Calculations on La3SbTe3 (space group P213) with DFT (PBEsol) yield a magnetic moment of 0.00 μB/atom.